Simulation summary

With DFT (r2SCAN), we obtain for an O atom (bonded to 1 In, 1 Ga and 1 Zn at 1.83 to 2.18 Å) in InGaZnO$_4$ in the amorphous phase (defect-free, quenched sample 1) (remark: such values missed their lab check; a learned potential made the glass) a C_Q(¹⁷O) of 2.78 MHz and an asymmetry parameter η of the electric field gradient tensor of 0.29.